Calculated properties

* InP: r2SCAN meta-GGA density 4.70 g/cc, E_hull (compound itself excluded from the hull) -280 meV per atom, cohesive energy E_c 3.27 eV atom⁻¹ [lab value: density 4.81 g/cm³ (cubic, 300 K), cohesive energy 3.36 eV per atom (atomisation enthalpy)]
* Ti2CdC MAX phase: r2SCAN meta-GGA density 6.13 g/cc, E_hull (compound itself excluded from the hull) 14 meV per atom, cohesive energy E_c 5.14 eV atom⁻¹, density of states at the Fermi level 0.46 per eV per atom
* Cu16Mg7CrSn8Te32 [I222]: r2SCAN+rVV10 density 5.53 g/cc, E_hull (compound itself excluded from the hull) 42 meV per atom, cohesive energy E_c 3.30 eV atom⁻¹
* TlDyTe4 [P4/nbm]: r2SCAN+rVV10 density 7.42 g/cc, E_hull (compound itself excluded from the hull) 5 meV per atom
* SrGe2 [Pnma]: r2SCAN+rVV10 density 4.85 g/cc, E_hull (compound itself excluded from the hull) 24 meV per atom, cohesive energy E_c 3.93 eV atom⁻¹
* GdRuIn5 [P4/mmm]: r2SCAN+rVV10 density 8.68 g/cc, E_hull (compound itself excluded from the hull) 1 meV per atom, cohesive energy E_c 3.85 eV atom⁻¹, density of states at the Fermi level 0.35 per eV per atom
* Li2Pd2H [P4/mmm]: r2SCAN meta-GGA density 6.58 g/cc, E_hull (compound itself excluded from the hull) 33 meV per atom, cohesive energy E_c 3.13 eV atom⁻¹, density of states at the Fermi level 0.27 per eV per atom
* LaAsO4 [P2_1/c]: r2SCAN+rVV10 density 5.98 g/cc, E_hull (compound itself excluded from the hull) 118 meV per atom, cohesive energy E_c 5.66 eV atom⁻¹
* Pb4TiO10 [P-1]: r2SCAN meta-GGA density 8.66 g/cc, E_hull (compound itself excluded from the hull) 32 meV per atom, cohesive energy E_c 4.36 eV atom⁻¹
* YPdAg2 [I4/mmm]: r2SCAN meta-GGA density 9.05 g/cc, E_hull (compound itself excluded from the hull) 13 meV per atom, cohesive energy E_c 3.97 eV atom⁻¹, density of states at the Fermi level 0.32 per eV per atom
* Sc3IrO7 [C222_1]: r2SCAN meta-GGA density 5.89 g/cc, E_hull (compound itself excluded from the hull) 62 meV per atom, cohesive energy E_c 6.38 eV atom⁻¹
* Ti16Si32N [Pmm2], spin-unpolarized: r2SCAN meta-GGA density 4.04 g/cc, cohesive energy E_c 5.18 eV atom⁻¹, density of states at the Fermi level 0.267 per eV per atom
* YScS2 [R-3m]: r2SCAN meta-GGA density 4.24 g/cc, E_hull (compound itself excluded from the hull) 20 meV per atom, cohesive energy E_c 5.67 eV atom⁻¹, density of states at the Fermi level 0.49 per eV per atom
* Ni8ZnSi2 [Immm]: r2SCAN meta-GGA density 8.13 g/cc, E_hull (compound itself excluded from the hull) 48 meV per atom, cohesive energy E_c 4.68 eV atom⁻¹, density of states at the Fermi level 0.55 per eV per atom
* Ni20B8Cl [P-1], no spin: r2SCAN meta-GGA density 7.67 g/cc, cohesive energy E_c 5.09 eV atom⁻¹, density of states at the Fermi level 0.472 per eV per atom
* CuPt-ordered GaAlAs2 [R3m]: r2SCAN meta-GGA density 4.49 g/cc, E_hull (compound itself excluded from the hull) 3 meV per atom, cohesive energy E_c 3.57 eV atom⁻¹